First-principles data

| formula | system | method | remark | energy relative to 0.5 perovskite SrTiO3 + 0.5 perovskite BaZrO3 [meV per formula unit] |
|---|---|---|---|---|
| (001)-stacked superlattice of perovskite-structured SrTiO<sub>3</sub> and BaZrO<sub>3</sub> | repeating sequence of 1 then 1 cation planes, unstressed cell | r²SCAN+rVV10 | not checked against measurements | 150.9 |